First-principles data

When an O atom (bonded to 3 In and 1 Zn; 3.67 Å from the defect) at interstitial H (charge -1; as a hydroxyl; nearest metals In at 2.4 Å, Zn at 2.6 Å, In at 2.8 Å, In at 2.8 Å and In at 3.1 Å) in amorphous 4:1:1 indium-gallium-zinc oxide is calculated with HSE06 on r2SCAN geometries (remark: such values missed their lab check; a learned potential made the glass; metals trap two of the electrons, and in HSE06 such forms are almost never as stable as charge +1; includes a lasting rearrangement of the glass), the oxygen-17 quadrupolar coupling C_Q is 4.19 MHz.
When an ordered monolayer of the silanetriol C12H28O3Si (O-H* + R-Si(OH)3 → O-Si(OH)2R* + H2O, R = dodecyl) on hydroxylated (0001) surface of α-Al$_2$O$_3$ with a bridging OH coverage of 15.3 per nm² (surface density 5.11 molecules per nm², 1 in each cell) is calculated with rev-vdW-DF2 (remark: this kind of calculation missed its lab check; the silanes aren't cross-linked), the z$_{max}$(molecules) − z$_{max}$(uncoated surface), excluding H atoms is 17.4 Å.
When an adatom of S on free-standing monolayer GeS (puckered) is calculated with rev-vdW-DF2 (remark: not checked against measurements), the binding energy of the free neutral atom to the sheet (positive if bound) is 2.82 eV.
We ran CCSD(T)//ωB97X-D3(BJ) on the gas-phase dissociative electron attachment e⁻ + SiCl2(NMe3) → SiCl(NMe3)⁻ (as loosely held pieces) + Cl (remark: not checked against measurements) and found that its E$_{th}$ (thermochemical, 0 K) is 4.19 eV.
We ran ωB97M-V//ωB97X-D3(BJ) on the gas-phase ion-pair formation e⁻ + InMe(OEt) → InMe⁺ + OEt⁻ + e⁻ (remark: not checked against measurements) and found that its E$_{th}$ (thermochemical, 0 K) is 7.63 eV.
When amorphous gallium zinc oxide (Ga:Zn = 1:2 in atomic ratio) with interstitial oxygen (where, in charge state 0, a peroxide bond joins an O lying 1.89 Å from Ga and 2.03 Å from Zn to an O lying 2.05, 2.23 and 2.24 Å from three Zn atoms) is calculated with HSE06 (relaxed in HSE06) (remark: a learned potential made the glass; not checked against measurements, and a related check on crystals missed; the RPA puts such levels lower in energy; one site in one model), the transition level (0/-2) below E$_c$ is 1.38 eV.
When wurtzite GaN with Ca on 4.17% of the cation sites and Zr on 4.17% of the cation sites (stress-free, one quasi-random Ga44Ca2Zr2N48 cell, uniform polarization reversal through the layered hexagonal structure) is calculated with LDA (remark: the same calculation in r2SCAN+rVV10 missed its lab check; real films switch at far lower fields), the E$_c$,int from the path's maximum slope, forward direction is 35.7 MV/cm and the intrinsic E$_c$ from the steepest slope of the path (backward) is 34.5 MV/cm.
When the gas-phase dissociative electron attachment e⁻ + IrCl3Br → IrCl2Br⁻ + Cl is calculated with r2SCAN-D4//ωB97X-D3(BJ) (remark: not checked against measurements; a ground state's spin is unsure), the E$_{th}$ (thermochemical, 0 K) is -0.50 eV.
We ran HSE06 on 3R-Nb$_2$CS$_2$ (cell and coordinates from the r²SCAN meta-GGA) (remark: without dispersion, so weakly bound layers or chains may lie too far apart) and found that its (ρ₀λ)_a, constant mean free path is 13.3 ×10⁻¹⁶ Ω m², its resistivity–mean free path product for transport along c, constant-λ approximation is 221 ×10⁻¹⁶ Ω m² and its ρ·λ (constant-MFP model, with ρ taken as 3/Tr σ) is 19.3 ×10⁻¹⁶ Ω m².
We ran HSE06 on r2SCAN+rVV10 geometries on ZrO$_2$ doped with 12.5% Ta (cation-site basis) in the polar orthorhombic Pca2_1 phase, with 3.12% cation vacancies (cation-site basis) as charge compensation (cell relaxed to zero stress, single Zr$_{27}$Ta$_4$O$_{64}$ SQS, all units switched together via the tetragonal structure) and found that its theoretical E$_g$ (at the transition state) is 5.17 eV.
We ran B3LYP-D4/C-PCM on aqueous SiHF2-H (before any attack on the bond shown by the dash) and found that its Si-H bond distance (bond to the leaving group) is 1.468 Å.
When monoclinic (P21/c) Hf0.5Zr0.5O2 with Al on 6.25% of the cation sites and compensating vacancies on 1.56% of the O sites (clamped to the polar phase's (001) plane at +2% biaxial strain, in its own lowest orientation, one quasi-random Hf15Zr15Al2O63 cell) is calculated with r2SCAN+rVV10, the CN_eff(Al) is 5.1, the mean bond length around Al is 1.918 Å, the CN_eff(Hf) is 6.5, the mean bond length around Hf is 2.121 Å, the CN_eff(Zr) is 6.5 and the mean bond length around Zr is 2.128 Å.
When [001](110) slip in cubic ruthenium aluminide (Pm-3m) (ε$_⊥$ = −3% (tension positive), energies as enthalpies at the resulting constant normal stress) is calculated with r²SCAN (remark: not checked against measurements; this method probably overstates the magnetism; the true top may lie between two points), the unstable SFE with both in-plane and out-of-plane relaxation is 1247 mJ/m² and the normalised shear displacement at the peak of the γ-line, relaxed laterally and along the normal is 0.3.
When the isolated neutral Be–Cr diatomic system (lowest electronic state found, relative to the separated-atom limit) is calculated with scalar-relativistic LDA (remark: not checked against measurements), the interatomic potential at 0.3 Å is 892.4 eV, the interatomic potential at 0.35 Å is 609.3 eV, the interatomic potential at 0.4 Å is 432.3 eV, the interatomic potential at 0.45 Å is 317.4 eV, the interatomic potential at 0.5 Å is 239.0 eV and the interatomic potential at 0.6 Å is 139.9 eV.
We ran transition-state theory on optB88-vdW//r2SCAN+rVV10 on the reaction O-[C3H9Si]* + Ru(EtCp)2 → O-Ru(EtCp)* + [C3H9Si]EtCp (Ru(EtCp)2 = bis(ethylcyclopentadienyl)ruthenium) at a full inhibitor layer of (dimethylamino)trimethylsilane (bound by SiMe3(NMe2) + H* → SiC3H9* + C2H7N; 2.7 per nm²) on amorphous WO3 with 4.1 OH per nm² (a model of tungsten's native oxide) (1.46 nm² cell, gas at 10 Pa) (remark: not checked against measurements; from a constrained structure, not a true saddle; one patch of a glass that a learned potential made; the final products' energy is unknown; with estimated vibrations) and found that its log10 of the net turnover frequency in s⁻¹ at 150 °C, neglecting competing reactions is -50.7, its log10 of the net turnover frequency in s⁻¹ at 250 °C, neglecting competing reactions is -41.2 and its log10 of the net turnover frequency in s⁻¹ at 350 °C, neglecting competing reactions is -34.8.
We ran HSE06 on r2SCAN geometries on the threading edge dislocation (TED) in hexagonal silicon carbide (P6$_3$mc) (polytype 4H, 1/3⟨11-20⟩(1-100) slip system, ξ = [0001], minimum-energy core among those found, dipole supercell with 11 Å between cores) (remark: this method missed its lab check) and found that its highest occupied level relative to the bulk VBM, over both cores (bulk band gap 3.14 eV) is 0.43 eV and its lowest unoccupied state above the bulk valence band maximum, over both dislocation cores, for a bulk band gap of 3.14 eV is 2.33 eV.
When WH2Cp2 adsorbed on W(110) is calculated with rev-vdW-DF2 (remark: this method missed its lab check on binding energies; some starts fell apart, so it may be short-lived), the harmonic-oscillator adsorption free energy at 10 Pa, 200 °C is -3.74 eV, the harmonic-oscillator adsorption free energy at 10 Pa, 300 °C is -3.45 eV and the harmonic-oscillator adsorption free energy at 10 Pa, 400 °C is -3.17 eV.
We ran ωB97M-V/SMD//B3LYP-D4 on the aqueous oxidation of the Si-Si bond of Si(GeH3)2(OH)-SiH3 (a cluster model of SiGe) by peracetic acid (3 further explicit waters, etchant at 1 mol/L, an alternative to the lowest path found, multistep oxidation) (remark: this method missed its lab check) and found that its free energy of activation ΔG$_{act}$ (25 °C, max. rise from reactants or any prior minimum) is 91.3 kJ mol⁻¹.
We ran DLPNO-CCSD(T)/CBS//B3LYP-D4 plus ωB97M-V/SMD solvation on the aqueous cleavage of the Si-Si bond of Si(BH3⁻)(SiH3)(OH)-SiH3 (a cluster model of silicon with boron) by F⁻ (3 further explicit waters, etchant at 1 mol/L, direct path with no adduct) (remark: this method missed its lab check; continuum solvation is poor at so high a charge) and found that its free energy of activation ΔG$_{act}$ (25 °C, max. rise from reactants or any prior minimum) is 89.1 kJ mol⁻¹ and its lg(k/s⁻¹) per bond from Eyring theory at 25 °C and c(etchant) = 1 mol/L is -2.8.
When gadolinium-doped GaN, rocksalt phase, doping level 8.33% of cation sites (cell and ions relaxed to zero stress, single Ga$_{44}$Gd$_4$N$_{48}$ SQS cell) is calculated with r2SCAN+rVV10 (remark: this method missed its lab check), the total energy relative to the wurtzite structure is 765.9 meV per formula unit.
When the reaction Si-C + HCl → Si-Cl + H-C of one molecule with one Si-C bond in hydrogenated amorphous silicon carbonitride (a-SiCN:H, 39 at.% H, Si$_{36}$N$_{22}$C$_{28}$H$_{54}$ cell) (attack at the Si of one SiN2C2 unit, 1.92 Å bond picked for low saddle-point energy, leaving C attached to 1 H and 3 Si at 93°, 102° and 146° to this bond) is calculated with rev-vdW-DF2 on r2SCAN+rVV10 geometries (remark: barely checked against measurements; the glass is a bond-switching model; probably about 0.2 eV too low, to judge by coupled cluster on molecules; the highest of 2 saddles), the ΔE‡ (relative to the separated gas molecule and glass) is -0.06 eV and the reaction barrier measured from the molecule's most stable state beside the bond is 0.29 eV.
When the reaction tBuCOOH → O2CtBu* + H* (by O-H scission, opening one of the surface's Si-O bonds; tBuCOOH = pivalic acid) on methylated amorphous SiO$_2$ as a model for SiOCH, with 2.8 Si–CH$_3$ nm⁻² and 1.4 OH nm⁻² (cell footprint 1.45 nm²) is calculated with ωB97M-V//r2SCAN+rVV10 (remark: not checked against measurements; one patch of a glass that a learned potential made; the slab may have a lower form), the energy change of reaction from isolated reactants to adsorbed products is -0.76 eV.
When an O atom (of a hydroxyl; neighbours Zn at 2.04 Å (which has 4 O), In at 2.21 Å (6 O), In at 2.25 Å (6 O); H at 1.008 Å; 1.01 Å from the defect) at interstitial H (charge +1; as a hydroxyl; nearest metals In at 2.3 Å, Zn at 2.5 Å, In at 2.6 Å, In at 2.6 Å and In at 2.9 Å) in amorphous In-Zn oxide (In:Zn = 1:1) is calculated with LAK with a full core hole on r2SCAN geometries (remark: such values missed their lab check; a learned potential made the glass), the ΔE$_{onset}$ (O K-edge XAS, relative to the same atom without the defect) is 1.94 eV and the O K-edge XANES centroid shift (same atom, with defect minus without) is 0.97 eV.
When the reaction CH3C(CH)C(CH2)CH3* → CH3C(C)C(CH2)CH3* + H* on Ru(10-15) is calculated with RPBE//rev-vdW-DF2, the E$_a$ from the adsorbed reactant is 0.21 eV.